Computed values

HSE06 hybrid DFT gives a vacancy on the oxygen sublattice paired with fluorine substituting for oxygen in α-quartz germanium(IV) oxide (charge 0, spin 1/2, about C1 symmetry, nucleus: O with 2 Ge at 1.73 to 1.79 Å, 1.79 Å from the atom with the most spin) (remark: this charge is never the stable one) a p contribution to the site's PAW-sphere spin magnetisation of 0.040 electrons. HSE06 hybrid DFT predicts that titanium substituting for zirconium paired with fluorine substituting for oxygen in baddeleyite (zirconium(IV) oxide) (charge -1, spin 1, on the O site with 3 Zr at a mean 2.09 Å, about C1 symmetry, nucleus: O with 3 Zr at 2.12 to 2.20 Å and 1 Ti at 2.24 Å, 2.24 Å from the atom with the most spin) has a p contribution to the site's PAW-sphere spin magnetisation of 0.002 electrons. HSE06 hybrid DFT gives Sn on Si's site next to interstitial Cu in alpha-quartz SiO2 (P3221) (charge 0, spin 1/2, about C1 symmetry, nucleus: O with 1 Si at 1.61 Å, 1 Cu at 2.05 Å and 1 Sn at 2.11 Å, 2.11 Å from the atom with the most spin) (remark: this charge is never the stable one) a p contribution to the site's PAW-sphere spin magnetisation of 0.119 electrons. HSE06 hybrid DFT predicts that boron substituting for silicon paired with aluminum substituting for silicon in Si$_2$N$_2$O (disilicon dinitride oxide) (Cmc2$_1$) (charge +1, spin 3/2, about C1 symmetry, nucleus: N with 2 Si at 1.77 Å and 1 Al at 1.90 Å, 2.99 Å from the atom with the most spin) has a p contribution to the site's PAW-sphere spin magnetisation of 0.492 electrons. HSE06 hybrid DFT gives tin substituting for hafnium paired with aluminum substituting for hafnium in baddeleyite-type hafnium(IV) oxide (charge 0, spin 1/2, about C1 symmetry, nucleus: O with 1 Al at 2.11 Å, 1 Hf at 2.28 Å and 1 Sn at 2.28 Å, with the most spin) (remark: a lower, rearranged state exists) a p contribution to the site's PAW-sphere spin magnetisation of 0.699 electrons. HSE06 hybrid DFT gives an oxygen self-interstitial paired with tungsten substituting for hafnium in ordered Hf$_{0.5}$Zr$_{0.5}$O$_2$ (Pc) (polar orthorhombic phase, Hf and Zr in alternate (001) planes, charge -2, spin 1, about C1 symmetry, nucleus: O with 1 W at 2.01 Å, 1 Zr at 2.11 Å and 1 Hf at 2.15 Å, 2.01 Å from the atom with the most spin) a p contribution to the site's PAW-sphere spin magnetisation of 0.015 electrons. HSE06 hybrid DFT gives zinc substituting for aluminum paired with germanium substituting for aluminum in corundum (aluminum(III) oxide) (charge -1, spin 1/2, about C3 symmetry, nucleus: O with 4 Al at 1.83 to 2.00 Å, 4.24 Å from the atom with the most spin, mean of 3 alike) (remark: this charge is never the stable one) a p contribution to the site's PAW-sphere spin magnetisation of 0.003 electrons. HSE06 hybrid DFT predicts that a vacancy on the oxygen sublattice paired with lanthanum substituting for zirconium in zircon-type ZrSiO$_4$ (charge 0, spin 1/2, about Cs symmetry, nucleus: O with 1 Si at 1.61 Å and 2 Zr at 2.15 to 2.31 Å, 1.61 Å from the atom with the most spin, mean of 2 alike) (remark: this charge is never the stable one) has a p contribution to the site's PAW-sphere spin magnetisation of 0.045 electrons.